{"compound": "the aqueous cleavage of the Ge-Ge bond of GeH(GeH3)(OH)-GeH3 (a cluster model of germanium) by F⁻", "system": "3 further explicit waters, etchant at 1 mol/L, direct path with no adduct", "method": "ωB97M-V/C-PCM//B3LYP-D4", "remark": "this method missed its lab check; ωB97M-V's barriers for Ge and SiGe are far above those from measured etch rates", "free energy of activation ΔG_act (25 °C, max. rise from reactants or any prior minimum) [kJ mol⁻¹]": 115.1, "lg(k/s⁻¹) per bond from Eyring theory at 25 °C and c(etchant) = 1 mol/L": -7.4}
{"compound": "aqueous cleavage of the Si-O bond of Si(C3H7)(OH)2-OSiH3 (a cluster model of a low-k film or a silane's monolayer) by HF", "system": "3 further explicit waters, etchant at 1 mol/L, associative path", "method": "ωB97M-V/C-PCM//B3LYP-D4", "remark": "this method missed its lab check", "free energy of activation ΔG_act (25 °C, max. rise from reactants or any prior minimum) [kJ mol⁻¹]": 74.1, "lg(k/s⁻¹) per bond from Eyring theory at 25 °C and c(etchant) = 1 mol/L": -0.2}